First-principles data

With HSE06 on r²SCAN geometries, we obtain for an O atom (bonded to 2 In, 1 Ga and 1 Zn; to 1 In, 1 Ga and 2 Zn without the defect; 2.50 Å from the defect) at an O vacancy holding one H (charge +1; as H on metal; the missing O was bonded to 2 In and 1 Zn; nearest metals In at 2.0 Å, In at 2.1 Å, Zn at 2.2 Å, Zn at 3.1 Å and Ga at 3.2 Å) in InGaZnO4 (amorphous, low density, 5.24 g/cm³) (remark: such values missed their lab check; a learned potential made the glass) a quadrupole coupling C_Q of ¹⁷O of -3.65 MHz. With r²SCAN-D4//ωB97X-D3(BJ), we obtain for the reaction CHF2(g) + e⁻ → CF2⁺(g) + H⁻(g) + e⁻ (remark: not checked against measurements) a thermochemical threshold energy at 0 K of 13.30 eV. Calculations on the reaction Ru(acac)2(CO)2* → Ru(acac)2(CO)* + CO* on Ru(0001) precovered with 7.5 H per nm² (1.59 nm² cell, acac: acetylacetonate) with optB88-vdW//rev-vdW-DF2 (remark: the same calculation in rev-vdW-DF2 missed its lab check on clean surfaces' barriers; any barrier to entering the layer is left out) yield an energy of the transition state relative to the gas-phase reactant of -2.38 eV. Calculations on gas-phase H2 activation by Rh(acac)(cod) leading to the oxidative addition product RhH2(acac)(cod) (acac: acetylacetonate, cod: 1,5-cyclooctadiene) with PBE0-D3(BJ)//ωB97X-D3(BJ) (remark: the same calculation in ωB97M-V missed its lab check on activation energies) yield an activation enthalpy at 298 K (from separated reactants, singlet path) of 79.2 kJ/mol. With r²SCAN+rVV10, we obtain for the reaction C4H12NSi* + NH3 → C4H14N2Si + H* at a full inhibitor layer of bis(dimethylamino)dimethylsilane (bound by SiMe2(NMe2)2 + H* → SiC4H12N* + C2H7N; 2.1 per nm²) on amorphous SiO2 surface bearing 4.1 OH groups per nm² (1.45 nm² cell) (remark: this method missed its lab check on layers' densities and losses; one patch of a glass that a learned potential made; the slab has a lower form) an activation barrier (from the adsorbed state) of 1.15 eV, a transition-state energy (relative to the separated reactants) of 0.76 eV, a reaction energy (from the separated reactants to the adsorbed products) of 0.16 eV, a reaction energy (from the separated reactants to the separated products) of 1.21 eV and a desorption energy of the gaseous product of 1.05 eV. With PBEsol on HSE06+D3(BJ) geometries, we obtain for the model's 2 O atoms bonded to three Hf and one H in the amorphous HfO2 in a stack of single-layer WS2 with an amorphous HfO2 overlayer (remark: atoms' shifts narrowly missed their lab check; one small model of the interface) a mean initial-state O 1s binding-energy shift (relative to the mean line inside the amorphous HfO2) of 0.81 eV, a lowest initial-state O 1s binding-energy shift (relative to the mean line inside the amorphous HfO2) of 0.53 eV and a highest initial-state O 1s binding-energy shift (relative to the mean line inside the amorphous HfO2) of 1.09 eV. With RPBE on rescaled r²SCAN geometries, we obtain for a free-standing [111] NW (diameter 0.75 nm) of cubic CoSi (P213) (32 atoms per repeat, as Co16Si16) (remark: this method missed its lab check on elements' work functions; partly reconstructed from the ideal cut) a work function of 4.42 eV. With CCSD(T)//ωB97X-D3(BJ), we obtain for the gas-phase dissociation Hmmp → CH3OCHC(CH3)2OH + H (parent molecule: 1-methoxy-2-methyl-2-propanol) (remark: not checked against measurements) a bond dissociation energy at 0 K of 4.10 eV. With r²SCAN molecular dynamics, we obtain for the recoil ejection of F from the surface of chlorine-terminated silicon (100)-(2×1) with singly capped dimer atoms and 3.4 × 10¹⁴ cm⁻² of fluorine in place of chlorine (kick along the outward normal to the F atom, which has 1 F-Si bond to the surface and lies 0.42 Å below the highest atom, 1.18 nm² cell at 0 K) (remark: this method missed its lab check on differences between elements' cohesive energies) a threshold recoil energy of 6.74 eV and a ratio of the threshold recoil energy to the frozen-atom removal energy of 1.17. With r²SCAN+rVV10, we obtain for antipolar orthorhombic (Pbca) ZrO2 with Ce on 6.25% of the cation sites (clamped to the polar phase's (111) plane at -3% biaxial strain, in its own lowest orientation, one quasi-random Zr30Ce2O64 cell) a volume per cation site of 33.01 Å³ and a mean in-plane stress (positive if tensile) of -12.3 GPa. Calculations on the reaction of HF with GeH2(OH)–SnH3 (model compound for GeSn) that cleaves the Ge–Sn linkage in aqueous solution (3 further explicit waters, etchant at 1 mol/L, associative path) with ωB97M-V/C-PCM//B3LYP-D4 (remark: this method missed its lab check; the change with temperature is unreliable) yield a log10 of the Eyring rate per bond in s⁻¹ (80 °C, 1 mol/L of etchant) of -6.2. Calculations on a C atom (bonded to H and 2 C; C-C 1.38 to 1.48 Å) of intact adsorbed MgCp2 on 0.25 ML O(fcc)/Ir(111)-(2×2) (coverage 0.98 per nm²) with r²SCAN ΔSCF on r²SCAN+rVV10 geometries (remark: its lab check passed, but had no case like this; partly dissociated, with a bond stretched by over 18%) yield a core-level C 1s binding energy (from the Fermi level, calibrated to one measured line) of 283.71 eV. Calculations on one H2O molecule on a freestanding h-BN monolayer with one hydrogen-passivated nanopore (a six-atom hexagon removed, 6 rim atoms, one H per rim atom) with HSE06-D3(BJ) on r²SCAN+rVV10 geometries (remark: r2SCAN+rVV10 missed its lab check on the few such cases measured; partly strain, at r2SCAN+rVV10's lattice constant) yield an energy relative to the free gas (at the transition state for passing through) of 0.88 eV and a barrier to pass through the sheet from its physisorption well of 1.03 eV. With rev-vdW-DF2, we obtain for the adsorbed acetylacetonato complex AlH(acac) on Co(0001) (acac: acetylacetonate) (remark: this method missed its lab check) a formation energy (against Al(s), CH4(g), H2O(g) and H2(g)) of 1.96 eV. Calculations on the Σ11 (441)/(-2-25)[1-10] asymmetric tilt grain boundary in bcc W with PBEsol + Landauer transport (remark: the same calculation in r2SCAN missed its lab check) yield a specific resistance of 1.60 fΩ m², a mean electron reflection probability (incident from the (441) grain) of 58.7 %, a mean electron reflection probability (incident from the (-2-25) grain) of 60.1 % and a Landauer conductance per area of 0.3705 ×10¹⁵ S/m². Calculations on the intrinsic I2 fault on the (0001) plane in hexagonal CdSe (P63mc) with HSE06 on r²SCAN geometries yield a fault energy of 1.0 mJ/m². Calculations on an In atom (bonded to 6 O; 3.84 Å from the defect) at an O vacancy (charge 0; the missing O was bonded to 4 In; nearest metals In at 2.1 Å, In at 2.2 Å, In at 2.6 Å, In at 2.7 Å and Zn at 3.3 Å) in amorphous In-Zn oxide (In:Zn = 5:1) with HSE06 on r²SCAN geometries (remark: such values missed their lab check, which had only other elements; a learned potential made the glass; the structure isn't a minimum in HSE06) yield a quadrupole coupling C_Q of ¹¹⁵In of 200 MHz. Calculations on an anatase-based superlattice with TiO2 and GeO2 layers parallel to the (001) plane (1 and 1 cation planes in turn, stress-free, space group I-4m2, the ideal anatase cell's axes a ≤ b, single domain at 0 K and fixed strain) with DFT-LDA (remark: the same calculation in r2SCAN+rVV10 missed its lab check) yield a permittivity between fields of ±1 MV/cm (normal to the layers) of 12.7, a polarization induced by 1 MV/cm (normal to the layers) of 1.04 μC/cm² and an energy density stored at 1 MV/cm (normal to the layers) of 0.52 J/cm³. Calculations on a neutral Be atom interacting with a neutral Ni atom in vacuum (lowest electronic state found, head-on collision, by centre-of-mass energy) with scalar-relativistic CCSD(T) (remark: not checked against measurements) yield a distance of closest approach (at 1 eV) of 1.372 Å, a distance of closest approach (at 3 eV) of 1.260 Å, a distance of closest approach (at 10 eV) of 1.068 Å, a distance of closest approach (at 30 eV) of 0.866 Å, a distance of closest approach (at 100 eV) of 0.654 Å and a distance of closest approach (at 300 eV) of 0.466 Å. Calculations on Si on Ga's site next to a vacancy of Ga in wurtzite GaN (P63mc) (in the lowest form on its migration path) with r2SCAN meta-GGA (remark: a rival form or path lies close; not checked against measurements) yield a lowest principal value of the elastic dipole (positive if it expands the crystal) (charge -2, Fermi level at the valence band top) of -5.6 eV, a middle principal value of the elastic dipole (positive if it expands the crystal) (charge -2, Fermi level at the valence band top) of -5.3 eV and a highest principal value of the elastic dipole (positive if it expands the crystal) (charge -2, Fermi level at the valence band top) of 0.8 eV. With r2SCAN meta-GGA, we obtain for an isolated 0.63 nm thick (100) slab of cubic Mo (Im-3m) (4 atomic layers, with 10.1 F atoms/nm² adsorbed in an ordered layer on the top face) (remark: this method missed its lab check on elements' work functions) a work function (mean of the top and bottom faces) of 4.63 eV. With DFT (PBEsol), we obtain for perovskite-phase CaTiO3 with Sn occupying 4 of the Ti sites in 8 formula units (one quasi-random cell, stress-free, space group P1, pseudocubic axes a ≤ b ≤ c) (remark: not checked against measurements) a lattice constant a of 3.865 Å, a lattice constant b of 3.891 Å, a lattice constant c of 3.892 Å, a volume per formula unit of 58.52 Å³, a mean bond angle at the anions that join octahedra of 149.1 degrees and a largest deviation of a cell angle from 90° of 1.6 degrees. With LDA on r²SCAN+rVV10 geometries, we obtain for a free-standing (101) film of 5 cation layers cut from tetragonal (P42/nmc) Hf0.5Zr0.5O2 (indexed on a 3.6 × 3.6 × 5.2 Å cell, Hf and Zr in alternate planes, at +1.5% biaxial strain, bare) (remark: not checked against measurements) an energy of the equally strained crystal that it was cut from relative to the bulk monoclinic (P21/c) phase without strain of 109.2 meV per cation. Calculations on Fe_Hf in m-HfO2 (charge +1, spin 5/2, about C1 symmetry, nucleus: Fe with 6 O at 1.80 to 2.21 Å, part of the defect and with the most spin) with PBEsol on HSE06 geometries (remark: transition-metal guests' couplings missed their lab check; not a gapped ground state in this method; the orbital term is left out, and may be large) yield an isotropic ⁵⁷Fe hyperfine coupling a of -9.93 MHz and an axial ⁵⁷Fe hyperfine coupling b (A∥ = a + 2b) of 2.86 MHz. With ωB97M-V//ωB97X-D3(BJ), we obtain for the breakup of the gaseous Ru(NH2)⁺ ion into a singly charged ruthenium cation and neutral NH2 (remark: not checked against measurements; an atom's spin-orbit lowering may be too small) a dissociation energy at 0 K of 2.40 eV. With r2SCAN meta-GGA, we obtain for an O atom (bonded to 1 In and 2 Zn at 1.92 to 2.11 Å) in amorphous In-Zn oxide (In:Zn = 1:5) (defect-free, quenched sample 1) (remark: such values missed their lab check; a learned potential made the glass) a quadrupole coupling C_Q of ¹⁷O of 3.89 MHz and a field-gradient asymmetry η of 0.48. With r2SCAN meta-GGA, we obtain for an In atom (neighbours O at 2.02, 2.09, 2.14 and 2.21 Å; H at 1.81 Å; nearest metal Zn at 3.01 Å; 1.81 Å from the defect) at an O vacancy holding two H (charge +2; as one H on metal and a hydroxyl; the missing O was bonded to 4 In; nearest metals In at 2.0 Å, In at 2.2 Å, In at 2.3 Å, In at 2.5 Å and Ga at 3.5 Å) in In-Ga-Zn oxide (amorphous, 3:1:2 metal atomic ratio) (remark: such values missed their lab check, which had only other elements; a learned potential made the glass; includes a lasting rearrangement of the glass; the sign means little, as η is near 1) a quadrupole coupling C_Q of ¹¹⁵In of -187 MHz and a field-gradient asymmetry η of 0.99. With ωB97M-V/SMD//B3LYP-D4, we obtain for the second transition state in the aqueous cleavage of the Ge-O bond of GeH3-OH by HF (3 further explicit waters, etchant at 1 mol/L, associative path; at this point: 2 H transfers) a Ge-O Wiberg bond order (bond to the leaving group) of 0.51, an intrinsic atomic orbital charge on the central Ge of 0.82 e and an intrinsic atomic orbital charge on the leaving O of -0.89 e. Calculations on Be_C in cubic C (Fd-3m) (net spin 3 μB at charge +1 and 2 μB at charge 0) with HISS (remark: the spin is unsure; such values missed their lab check) yield a vertical emission energy if radiative (electron capture at charge +1) of 5.42 eV and a vertical photoionization energy (hole release from charge +1) of 0.60 eV. With ωB97M-V/SMD//B3LYP-D4, we obtain for the aqueous reaction between the OH⁻ anion and Si(OH)3-C(SiH3)3 (a cluster analogue of SiC or SiCO) that breaks the Si–C linkage (3 further explicit waters, etchant at 1 mol/L, associative path) (remark: this method missed its lab check) a gas-phase electronic part of the Gibbs energy barrier at 25 °C of 42.1 kJ/mol, a continuum solvation part of the Gibbs energy barrier at 25 °C of 20.9 kJ/mol, a zero-point part of the Gibbs energy barrier at 25 °C of 0.1 kJ/mol, a thermal enthalpy part of the Gibbs energy barrier at 25 °C of -0.6 kJ/mol and an entropic (-TΔS) part of the Gibbs energy barrier at 25 °C of 0.9 kJ/mol. Calculations on the gas-phase reaction SiF3(NHiPr) → SiHF3 + HN=CMe2 with PBE0-D3(BJ) yield a magnitude of the transition state's imaginary frequency of 574 cm-1, a C-H distance in the transition state (breaking bond) of 1.895 Å, a Si-N distance in the transition state (breaking bond) of 1.836 Å and a Si-H distance in the transition state (forming bond) of 1.609 Å. Calculations on an O atom (bonded to 4 Zn; 3.43 Å from the defect) at interstitial H (charge +1; as a hydroxyl; nearest metals Zn at 2.3 Å, Zn at 2.4 Å, Zn at 2.4 Å, In at 2.5 Å and Zn at 2.6 Å) in In-Ga-Zn oxide (amorphous, 1:1:4 metal atomic ratio) with r2SCAN meta-GGA (remark: not checked against measurements; a learned potential made the glass; includes a lasting rearrangement of the glass; without the cell's charged background, about 0.2 eV higher per unit of positive charge; with the core hole its sign may differ) yield an initial-state O 1s binding-energy shift (relative to its element's mean in the defect-free film) of 0.01 eV and an initial-state O 1s binding-energy shift (relative to the same atom without the defect) of -0.07 eV.